Computed values

ZrVP (space group Pnma)
functional: r2SCAN+rVV10
net spin moment: 0.00 μB per atom

rhombohedral OsPSc (space group R3)
functional: r²SCAN
net spin moment: 0.00 μB per atom

Zr4C3O (space group Cmmm)
functional: r²SCAN
net spin moment: 0.00 μB per atom

orthorhombic PrRhSi2 (space group Cmcm)
functional: r²SCAN
remark: 4f moments left out
net spin moment: 0.00 μB per atom

cubic rhodium triarsenide (space group Im-3)
functional: r²SCAN
net spin moment: 0.00 μB per atom

Ba3H5I (space group R3m)
functional: r2SCAN+rVV10
net spin moment: 0.00 μB per atom

triclinic Ag8HoLa7O16 (space group P-1)
functional: r2SCANh
remark: 4f moments left out
net spin moment: 0.00 μB per atom

orthorhombic H4Li3Rh (space group Cmcm)
functional: r²SCAN
net spin moment: 0.00 μB per atom

Rb2TaNiSe4 (space group C2/c)
functional: r2SCAN+rVV10
remark: the magnetic order is undecided
net spin moment: 0.12 μB per atom

monoclinic AlMoO3 (space group P21/m)
functional: r2SCAN+U+rVV10
net spin moment: 0.00 μB per atom

Y3Al3Cr2O12 (space group Ia-3d)
functional: r²SCAN
remark: the magnetic order is undecided
net spin moment: 0.30 μB per atom

rhombohedral Ca3O4Sr (space group R-3m)
functional: r²SCAN
net spin moment: 0.00 μB per atom